{"compound": "SrTm2S4", "space_group": "No. 62", "method": "DFT (r2SCAN)", "remark": "no self-trapped carrier was found", "hole self-trapping energy [eV]": 0.00}